With harmonic transition-state theory on optB88-vdW//rev-vdW-DF2, we obtain for CH3CH2OH(ads) → CH3CHOH(ads) + H(ads) on Ir(111) with 1.9 nm⁻² of preadsorbed hexafluoroacetylacetonate (1.61 nm² cell, hfac: hexafluoroacetylacetonate) (remark: the same calculation in rev-vdW-DF2 missed its lab check on clean surfaces' barriers; the barrier may be too high, as the path starts above the reactants' lowest state; any barrier to entering the layer is left out) a log10 γ (reaction probability per gas-phase collision with the surface, no blocking by the layer, 300 °C) of -2.5.

Calculations on Pd/β-Si3N4(0001) (single adatom, clean surface) (not reacted with the substrate) with PBEsol (remark: the same calculation in r2SCAN+rVV10 missed its lab check; the surface is metastable, as it has a lower form) yield a binding energy relative to the free atom (positive = bound) of 4.52 eV.